{"formula": "Zr2S3", "sg": "P-31c", "case": "Ta substituting for Zr (site 2 of 3), 1 in 16", "xc": "LDA", "remark": "doubtful: it includes the strain energy of another functional's geometry", "substitution energy E_sub [eV]": 1.81}
{"formula": "Hf3VSe6Te2", "sg": "Pm, monoclinic", "case": "2D form, 1 layer thick", "xc": "rVV10", "total magnetic moment per atom [Bohr magnetons per atom]": 0.11}
{"formula": "Co2AgCu", "sg": "Cm, monoclinic", "case": "neutral Co_{Cu} defect, 36-site supercell, all Δμ = 0 relative to the elemental phases", "xc": "r²SCAN+rVV10", "remark": "doubtful: it includes the strain energy of another functional's geometry", "formation energy E_f [eV]": 0.22}
{"formula": "MgZnSi2O6", "sg": "C2/c", "case": "(110) surface, 12.9 Å film", "xc": "PBEsol", "E_surf [J/m2]": 0.93}
{"formula": "InAl2NAs2", "sg": "Cm", "case": "Si substituting for N, 1 in 6", "xc": "r²SCAN", "DOS within ~0.4 eV of EF [states/eV per atom]": 0.140}
{"formula": "Hf3Pb", "sg": "P63/mmc, hexagonal", "xc": "WC", "DOS within ~0.4 eV of EF [states/eV per atom]": 0.909}
{"formula": "Sc3SiSe2", "sg": "Immm, orthorhombic", "case": "(001)-oriented surface, 11.5 Å thick layer", "xc": "PBEsol", "WF [eV]": 3.20}
{"formula": "Sc4Si3GeO14", "sg": "R-3m", "xc": "r²SCAN0", "remark": "doubtful: it includes the strain energy of another functional's geometry", "mixing energy relative to Sc2Si2O7 and Sc2Ge2O7 in the Fd-3m structure [meV/atom]": 1.494}